- hydroxylated m-HfO2(-111) surface (OH coverage: 2.3 nm⁻² terminal, 2.3 nm⁻² bridging), band of the Hf-O stretch of O bonded to Hf and Mo (mixed with the Mo-O stretch of O bonded to three Hf and Mo; the higher in wavenumber of 2 such; one mode per cell) at the reacting site after the step O-MoO2Cl* + H2O → O-MoO2(OH)* + HCl (earlier: MoO2Cl2 binds at O-H and loses Cl as HCl), in-plane cell area of 1.3 nm²: r²SCAN+rVV10 (remark: such values missed their lab check in r2SCAN+rVV10; the product may have lower forms) harmonic normal-mode frequency 503 1/cm